According to PET-MAD-S 1.6 (machine-learned potential), the (11-20) facet of As2 La2 Rh1 (#194) (t_film = 4.2 Å) has a specific surface energy of 1.02 J/m2.

According to DFT (PBEsol), the (11-20) facet of Al1 Ru4 Ta3 (#166) (t_film = 4.4 Å) has a specific surface energy of 2.45 J/m2.

At the HSE06 hybrid DFT level, the (001) facet of Cr1 Hf2 N3 (#139) (t_film = 13.1 Å) (remark: doubtful: it includes the strain energy of another functional's geometry) shows a specific surface energy of 1.10 J/m2.

At the DFT-LDA level, the (110) facet of Mg4 Rh5 Sc1 (#123) (t_film = 6.6 Å) (remark: doubtful: it includes the strain energy of another functional's geometry) shows a specific surface energy of 2.05 J/m2.

According to rev-vdW-DF2, the (001) facet of Ag1 Sr4 (#87) (t_film = 4.0 Å) (remark: doubtful: it includes the strain energy of another functional's geometry) has a specific surface energy of 0.50 J/m2.

According to HSEsol, the (110) facet of In1 Pd1 Ti1 Zr1 (#99) (t_film = 6.4 Å) (remark: doubtful: it includes the strain energy of another functional's geometry) has a specific surface energy of 1.52 J/m2.

According to HSE06 hybrid DFT, the (010) facet of Br1 Na1 O2 S1 (#11) (t_film = 5.5 Å) (remark: doubtful: it includes the strain energy of another functional's geometry) has a specific surface energy of 0.06 J/m2.

According to r2SCAN+D3(BJ)-ATM, the (100) facet of N2 O1 Ta1 Y1 (#62) (t_film = 5.7 Å) has a specific surface energy of 1.71 J/m2.

At the DFT (PBEsol) level, the (110) facet of Al1 Mg3 Sc4 (#123) (t_film = 9.9 Å) shows a specific surface energy of 1.25 J/m2.

At the SCAN level, the (110) facet of Ag2 Ba1 Se2 Si1 Te2 (#42) (t_film = 14.5 Å) (remark: doubtful: it includes the strain energy of another functional's geometry) shows a specific surface energy of 0.24 J/m2.

According to WC, the (001) surface of NiTi (P21/m) (9.3 Å film) (remark: doubtful: it includes the strain energy of another functional's geometry) has a specific surface energy of 1.92 J/m2.

According to MACE-MPA-0 (machine-learned potential), the (001) facet of C2 Fe1 Y2 (#12) (t_film = 16.9 Å) has a specific surface energy of 1.76 J/m2.